Computed values

Q: What does r2SCAN give for a Hf_i center in c-silicon (N↑ − N↓ equivalent to 2 μB at q = +2 and 3 μB at q = +1) (remark: the spin is unsure; such values missed their lab check)?
A: The PL band width W(0 K) for electron capture by the +2 state is 0.10 eV.

Q: What does HISS give for the (V_Ga + F_N) complex in alpha-gallium nitride (N↑ − N↓ equivalent to 1 μB at q = 0 and 0 μB at q = -1) (remark: such values missed their lab check)?
A: The PL band width W(0 K) for electron capture by the 0 state is 0.46 eV and the free-to-bound emission linewidth at 0 K (hole capture in charge state -1) is 0.43 eV.

Q: What does HSE06 give for an Ir_Hf center in monoclinic hafnium oxide (P21/c, No. 14) (M_tot = 1 μ_B at q = -4, M_tot = 0 μ_B at q = -5, metastable state at q = -5) (remark: one charge is never the lowest (negative U); an unsure charge correction; the host also self-traps holes; such values missed their lab check)?
A: The free-to-bound emission linewidth at 0 K (hole capture in charge state -5) is 0.50 eV.

Q: What does HSE06 give for the (H_i + As_Si) complex in alpha-quartz silica (P3221, No. 154) (M_tot = 1 μ_B at q = -1, M_tot = 0 μ_B at q = -2, metastable state at q = -1) (remark: one charge is never the lowest (negative U); the pair isn't bound at some charges; such values missed their lab check)?
A: The free-to-bound emission linewidth at 0 K (hole capture in charge state -2) is 0.62 eV.

Task: estimate the r2SCAN result for an Ag_Si center in beta-silicon nitride (N↑ − N↓ equivalent to 2 μB at q = -1 and 1 μB at q = -2) (remark: such values missed their lab check).
Answer: PL band width W(0 K) for electron capture by the -1 state 0.47 eV and free-to-bound emission linewidth at 0 K (hole capture in charge state -2) 0.45 eV

Task: estimate the r2SCAN result for a B_C center in 4H-silicon carbide (k configuration on the C sublattice, M(q = 0) = 1 μ_B, M(q = -1) = 0 μ_B) (remark: such values missed their lab check).
Answer: PL band width W(0 K) for electron capture by the 0 state 0.39 eV

Q: What does HISS give for a Ru_Ge center in diamond-cubic germanium (Fd-3m, No. 227) (N↑ − N↓ equivalent to 0 μB at q = 0 and 1 μB at q = -1) (remark: such values missed their lab check)?
A: The free-to-bound emission linewidth at 0 K (hole capture in charge state -1) is 0.11 eV.

Task: estimate the HISS result for a P_Al center in sapphire (alumina) (N↑ − N↓ equivalent to 1 μB at q = -1 and 0 μB at q = -2) (remark: such values missed their lab check).
Answer: free-to-bound emission linewidth at 0 K (hole capture in charge state -2) 0.62 eV